Simulation summary

compound	space group	functional	remark	average Pb-site bond length (3 nearest neighbors) [Å]
SnPbS2	Pm	r²SCAN+rVV10	-	2.865
Sn2Pb2STe2Se	Pm	r²SCAN+rVV10	-	2.976
BaSr7Pb16	Pm	PBEsol	doubtful: the cells may differ in a second way, such as a distortion that only some of them made, so their differences needn't come from the stated change	3.223